First-principles data

gas-phase dissociative electron attachment e⁻ + TaCl4(StBu) → TaCl3(StBu) + Cl⁻
functional: B2GP-PLYP-D3(BJ)//ωB97X-D3(BJ)
remark: not checked against measurements
thermodynamic threshold (T = 0 K): 0.09 eV

electron-impact fragmentation of NbO(OH)2 gas into the positive ion NbO(OH)⁺ and the negative ion OH⁻
functional: r2SCAN-D4//ωB97X-D3(BJ)
remark: not checked against measurements
thermodynamic threshold (T = 0 K): 10.97 eV

gas-phase dissociative ionization e⁻ + AcOnBu → CH3CH2CH2CH2O⁺ (rearranged) + CH3CO + 2 e⁻, parent molecule: butyl acetate
functional: ωB97M-V//ωB97X-D3(BJ)
thermodynamic threshold (T = 0 K): 10.23 eV

gas-phase dissociative ionization e⁻ + MoCp2Br → MoCpBr + Cp⁺ + 2 e⁻
functional: ωB97M-V//ωB97X-D3(BJ)
remark: not checked against measurements
thermodynamic threshold (T = 0 K): 12.01 eV

gas-phase dissociative ionization e⁻ + Si(NMe2)(OMe)2 → Si(OMe)2⁺ + NMe2 + 2 e⁻
functional: PBE0-D3(BJ)//ωB97X-D3(BJ)
remark: not checked against measurements
thermodynamic threshold (T = 0 K): 10.39 eV

process C2F3I(g) + e⁻ → CF2CI(g) + F⁺(g) + 2e⁻, parent molecule: trifluoroiodoethylene
functional: CCSD(T)//ωB97X-D3(BJ)
thermodynamic threshold (T = 0 K): 22.18 eV

gas-phase EI fragmentation NbO(OH)2 + e⁻ → [Nb(OH)2]⁺ + O + 2e⁻
functional: r2SCAN-D4//ωB97X-D3(BJ)
remark: not checked against measurements
thermodynamic threshold (T = 0 K): 14.74 eV

gas-phase dissociative ionization e⁻ + SiH2(OMe2) → SiH(OMe2) + H⁺ + 2 e⁻
functional: PBE0-D3(BJ)//ωB97X-D3(BJ)
remark: not checked against measurements
thermodynamic threshold (T = 0 K): 16.79 eV

EI fragmentation pathway PtI + e⁻ → Pt⁺ + I + 2e⁻ (gas phase)
functional: CCSD(T)//ωB97X-D3(BJ)
remark: not checked against measurements; includes a large, rough spin-orbit shift
thermodynamic threshold (T = 0 K): 11.35 eV

the gas-phase dissociative ionization e⁻ + Rh(allyl)(CO)3 → Rh(allyl)(CO)2 + CO⁺ + 2 e⁻
functional: r2SCAN-D4//ωB97X-D3(BJ)
remark: not checked against measurements
thermodynamic threshold (T = 0 K): 14.46 eV

the gas-phase dissociative ionization e⁻ + TaH2Cl3 → TaH2Cl2⁺ + Cl + 2 e⁻
functional: ωB97M-V//ωB97X-D3(BJ)
remark: not checked against measurements
thermodynamic threshold (T = 0 K): 11.85 eV

gas-phase dissociative electron attachment e⁻ + SnEt3Cl → SnEt3 + Cl⁻
functional: PBE0-D3(BJ)//ωB97X-D3(BJ)
remark: not checked against measurements
thermodynamic threshold (T = 0 K): 0.73 eV